formula	symmetry	case	method	remark	result
ordered Zn0.5Cd0.5CO3	#148	neutral C monovacancy (VC), 40-atom supercell	r2SCAN+D3(BJ)	-	net spin moment of the cell 4 μB; largest spin moment on one atom 1.122 μB
Ge2Sb2Te5	Cm	neutral Sb-on-Te antisite (site 2 of 5), 36-atom cell	PBEsol0	doubtful	net spin moment of the cell 1 μB
Al3PAs2	#156	neutral As monovacancy (VAs) (site 1 of 2), 54-atom supercell	DFT (PBEsol)	doubtful: the moment doesn't fit the electron count, so bands are partly filled on this k-mesh	net spin moment of the cell 0.772 μB; largest spin moment on one atom 0.039 μB
CdZn5O6	#156	neutral Cd monovacancy (VCd), 48-atom supercell	DFT (PBEsol)	doubtful: the moment doesn't fit the electron count, so bands are partly filled on this k-mesh	net spin moment of the cell 1.594 μB; largest spin moment on one atom 0.431 μB